## a-HfO<sub>2</sub>–Cu<sub>3</sub>Mn interface
r²SCAN results
remark: a learned potential made the glass; this method failed a lab check: effective work function on HfO₂
effective work function: 3.898 eV